Computed values

compound; symmetry; system; theory; remark; result
IrCu5Al6; Pmmm; neutral Cu vacancy (next to 8 Al and 6 Cu), 24-atom cell, from the pure elements; DFT-r2SCAN; -; defect formation enthalpy ΔHf 0.36 eV
CdHg4S5; I-4m2; -; Stillinger-Weber (force field); -; "GH 27.25 GPa; E_Hill 71.99 GPa; elastic constant C11 106.4 GPa; elastic constant C12 40.93 GPa; elastic constant C13 53.18 GPa; elastic constant C33 95.55 GPa"
tetragonal HfSnGe₂O₈; No. 119; -; MACE-MPA-0 (machine-learned potential); -; "GH 74.63 GPa; E_Hill 198.1 GPa; elastic constant C11 325.5 GPa; elastic constant C12 77.81 GPa; elastic constant C13 133.8 GPa; elastic constant C33 405.1 GPa"
hexagonal VNbC₂; No. 187; neutral missing Nb atom (Va(Nb)), 36-atom cell; DFT-PBEsol; -; "mean outward relaxation of the nearest neighbours around the defect 0.129 Å; greatest distance moved by any host atom 0.256 Å"
rhombohedral PtTe; No. 166; 2D slab, 3 layers; rev-vdW-DF2; -; density of electronic states g(E) within roughly 0.2 eV on either side of the Fermi level 0.483 states/eV per atom
Cd4SnSiO8; P2/m; -; PBE+D3; doubtful: the cell and its end members may not have kept one structure; mixing energy relative to Cd₂SnO₄ and Cd₂SiO₄ in the Pbam structure 25.05 meV atom⁻¹
GaAl; R-3m; (10-10) surface, 8.3 Å film; PET-OMat-S (machine-learned potential); -; surface energy γ 0.59 J/m^2
Na3Li3Cl4I2; P2/m; neutral Cl vacancy (site 2 of 2), 24-atom cell, from the pure elements; DFT-PBE; doubtful: it includes the strain energy of another functional's geometry; defect formation enthalpy ΔHf 4.50 eV
AsSbSeTe2; C2; Br substituting for Se (next to 2 As and 4 Sb), 1 in 6; DFT-PBE; -; substitution energy E_sub -0.28 eV
3R-tungsten disulphide; -; 2D slab, 1 layer; PBE+D3(BJ); -; hole effective mass (harmonic mean over directions) 0.417 m0
SiO2; C2; P substituting for O (site 3 of 5), 1 in 16; DFT-PBEsol; -; "total magnetic moment per cell 1 μB; largest atomic spin magnetic moment 0.368 μB"
rhombohedral GeSb₂S₂Te₂; No. 160; -; rev-vdW-DF2; doubtful: the k-points may have missed a band edge, or a crossing of bands; effective mass of electrons 0.15 m0